Computed values

formula  symmetry  case  experiment  method  remark  result
Ag2 Hg1 Se3 Si1 Te1  Cm  -  -  PBEsol  -  heat of formation -0.18 eV atom⁻¹
Hf3SiC  Pm-3m  -  -  BEEF-vdW  -  atomic volume 17.2 A^3/atom
ordered SrZn2In0.5Ga0.5Ge  Amm2  -  -  PBEsol+D3(BJ)  doubtful: it includes the strain energy of another functional's geometry  heat of formation -0.39 eV atom⁻¹
ordered MgSe0.5Te0.5  P4/mmm  -  -  HSE06  doubtful  hole effective mass (harmonic mean over directions) 0.356 mₑ
rhombohedral antimony(III) telluride  -  [1-100]–[11-20] shear strain: +1.2%  -  HSE06+D3(BJ)  -  energy difference ΔE with respect to the unstrained lattice 0.693 meV atom⁻¹; shearing stress 0.592 GPa
As1 S3 Sc1 Se1  P1  -  -  SevenNet-l3i5 (machine-learned potential)  -  heat of formation -0.64 eV atom⁻¹
Sr3BeN2O  P4/mmm  -  -  r²SCAN  without LO-TO splitting  highest Γ-point phonon frequency 1224 cm^-1
Sr5Mg intermetallic  P-62m  -  -  mBEEF  doubtful: the average over energy may be far from the value at the Fermi level itself, and can even change the other way  mean density of states in a window of roughly ±0.2 eV centred on EF 0.936 states/eV per atom
Ti2ZnPb intermetallic  P4/mmm  -  -  PBEsol+DMFT  -  largest lasting magnetic moment of any d shell in the paramagnetic regime 0.363 μ_B; instantaneous d-shell moment (maximum over sites) 1.715 μ_B; ratio of the quasiparticle effective mass to the band mass 1.389
Al4 As3 B1 N1 P1  Cm  -  -  TASK  -  calculated energy band gap 0.55 eV
vanadium nitride (VN)  P-62m  in the unit cell of TiN  unstrained VN (NaCl type, Fm-3m): band gap 0 eV (a metal, no gap)  TPSS  -  calculated energy band gap 0.00 eV
GaBr2I  P63/mmc  -  -  HISS  -  calculated energy band gap 2.54 eV